non-crystalline InGaZnO4, reaction Zn-O + NH3 → Zn-NH2 + H-O of one molecule with one Zn-O bond, at one 1.95 Å bond picked for a low transition state and for a low product, with the attacked Zn bonded to 4 O, and the leaving O to 2 Zn, 1 Ga and 1 In at angles of 90°, 104° and 157° to the bond, with the molecule beside it, before it reacts
functional: r²SCAN+rVV10
remark: a learned potential made the glass; other bonds change too
separation between the Zn under attack and the departing O: 1.99 Å
internuclear distance r between the attacked zinc and the nitrogen of the attacking molecule: 3.00 Å
r(N_mol···H_transferred): 1.03 Å
interatomic distance between the departing O and the migrating H: 3.31 Å